[PBEsol on HSE06 geometries] monoclinic ZrO2 [P21/c], C on O's site next to Si on Zr's site, charge +3, spin 1/2, on the O site with 3 Zr at a mean 2.09 Å, about C1 symmetry, nucleus: Zr with 7 O at 2.05 to 2.46 Å, 3.21 Å from the atom with the most spin: e²qQ/h (⁹¹Zr) = -37.4 MHz, spin-up minus spin-down electron count in the atom's Voronoi cell = 0.017 electrons